Simulation summary

Task: estimate the DFT (PBEsol) result for Fe [Im-3m, No. 229] (sheared along [1-10] on (110), cell otherwise free to relax).
Answer: distance between the Fe-Fe neighbours that the load stretches most (at 17.5% shear strain) 3.088 Å, distance between the Fe-Fe neighbours that the load stretches most (at 21% shear strain) 3.153 Å and distance between the Fe-Fe neighbours that the load stretches most (at 24.5% shear strain) 3.215 Å